{"compound": "VS2H", "space_group": "R3m", "method": "rev-vdW-DF2", "median energy of optical transitions [eV]": 3.486}
{"compound": "Sn2Ge2SeTe3", "space_group": "Cm", "method": "HSE", "median energy of optical transitions [eV]": 1.633}
{"compound": "ScBi3O6", "space_group": "R-3", "method": "HSE", "median energy of optical transitions [eV]": 6.985}
{"compound": "W3MoS4Se4", "space_group": "Pm", "method": "HSE06+D3", "median energy of optical transitions [eV]": 5.323, "ΔE_mix vs. Pnnm WSSe and Pnnm MoSSe [meV atom⁻¹]": -1.494}
{"compound": "Be8S7O", "space_group": "Imm2", "method": "HSE", "median energy of optical transitions [eV]": 8.888, "ΔE_mix vs. P42/mnm BeO and P42/mnm BeS [meV atom⁻¹]": 107.8}
{"compound": "ZnCu2SiS2Te2", "space_group": "Fmm2", "method": "HSE", "median energy of optical transitions [eV]": 5.368}
{"compound": "GaAgMg2S4", "space_group": "Fmm2", "method": "MN12-SX", "median energy of optical transitions [eV]": 7.726}
{"compound": "WIn2TlO3F3", "space_group": "R3", "method": "HSE", "median energy of optical transitions [eV]": 6.606}
{"compound": "BiRhS", "space_group": "P213", "method": "SCAN+rVV10", "median energy of optical transitions [eV]": 2.381}
{"compound": "Sr3BaO8", "space_group": "Pmm2", "method": "HSE", "median energy of optical transitions [eV]": 11.28}
{"compound": "wurtzite beryllium oxide", "space_group": "P63mc", "method": "GGA-PBEsol", "median energy of optical transitions [eV]": 13.68}
{"compound": "strontium thiogallate", "space_group": "I422", "method": "r²SCAN", "median energy of optical transitions [eV]": 6.777}
{"compound": "ilmenite-type MgGeO3", "space_group": "R-3", "method": "GGA-PBEsol", "median energy of optical transitions [eV]": 10.47}
{"compound": "Be2Si2SbAs3", "space_group": "C2", "method": "evGW@r2SCAN", "median energy of optical transitions [eV]": 4.954}
{"compound": "Na2Sb2SeS3", "space_group": "Pm", "method": "HSE06+BSE", "median energy of optical transitions [eV]": 3.560}
{"compound": "VSe2H", "space_group": "R3m", "method": "vdW-DF2", "median energy of optical transitions [eV]": 2.812}